Li$_{2}$MgSiS$_{4}$ (space group I$\bar{4}$), (001) biaxial strain, ε = +2% by DFT (PBEsol) -> electron effective mass m* 0.50 mₑ
FeCo$_{4}$Ga$_{3}$ (space group P4/mmm) by PET-OMat-S (machine-learned potential) -> E$_{f}$ -0.22 eV atom⁻¹
BaSrHgGe (space group P4$_{2}$/mmc) by DFT (PBEsol) -> atomic volume 30.8 Å3/atom
SnSO$_{3}$ (space group P2$_{1}$/m), keeping the PbSO$_{3}$ lattice by DFT (PBEsol) -> computed E$_{g}$ (direct) 2.729 eV
CsNaBr2 (space group P4/nmm) by DFT (r2SCAN) -> atomic volume 38.4 Å3/atom
Rb$_{4}$OsO$_{4}$ (space group C2/m) by hybrid DFT (HSE06) -> atomic volume 22.0 Å3/atom
Ge3Sc2Se2Te4 (space group R3m) by r2SCAN+rVV10 -> mean density of states in a window of roughly ±0.4 eV centred on E$_{F}$ 0.190 states/eV per atom
TaCr$_{5}$ (space group Cmmm) by PET-OMat-S (machine-learned potential) (remark: without LO-TO splitting) -> highest-frequency Γ mode without LO–TO splitting 321 cm⁻¹
CBrN (space group P4/nmm) by OFR2 -> computed E$_{g}$ (direct) 5.345 eV
In3GaN2As2 (space group Cm) by DFT (r2SCAN) -> cell length a 12.40 Å, cell length b 3.850 Å, unit-cell parameter c 6.749 Å, theoretical density 6.181 g/cm³, mean nearest-neighbor separation 2.202 Å, conventional unit cell angle β 99.14 degrees
Cu$_{3}$MnSe$_{2}$S$_{2}$ (space group Cmm2) by WC -> mean density of states in a window of roughly ±0.2 eV centred on E$_{F}$ 0.348 states/eV per atom, spin polarization near E$_{F}$ 99.23 %, maximum site-projected spin moment 2.141 μ_B
FeNi$_{3}$ (space group I4/mmm) by DFT (LDA) -> orbital magnetic moment of the most magnetic element 0.065 μ_B
Pr2Fe3CoSi4 (space group P4mm) by DFT (PBE) -> cell length a 4.069 Å, unit-cell parameter c 9.548 Å
KLiTlAs (space group R3m) by PBEsol+D3(BJ) -> bulk elastic modulus 27 GPa
CoPd$_{2}$NiSi$_{4}$ (space group Pm), (001) biaxial strain, ε = -2% by MACE-MPA-0 (machine-learned potential) -> energy relative to the unstrained structure 10.13 meV/atom, average in-plane stress (tensile positive) -6.267 GPa
Tl$_{4}$F$_{3}$Br (space group Pmmm) by hybrid DFT (HSE06) -> theoretical density 7.303 g/cm³, mean nearest-neighbor separation 2.853 Å, cell length a 4.107 Å, cell length b 6.228 Å, unit-cell parameter c 8.485 Å, mean radius of the first coordination shell around the thallium site 2.932 Å